[r2SCAN on r2SCAN+rVV10 geometries] bare Pd(111), surface Pd atom (bonded to H and 9 Pd, and to Si of the adsorbate; 0.1 Å above the adsorbate-free surface's top heavy atom; one of 6 alike) beside reacted trisilylamine (split into H6NSi3 (on Pd) and 3 × H (on Pd)), coverage 0.95 per nm² (remark: other products may be lower): ground-state QTAIM charge of Pd = -0.31 e, q_Bader(Pd) with the core hole (hole charge included) = -0.03 e, initial-state Pd 3d5/2 CLS range over like atoms (max − min) = 0.14 eV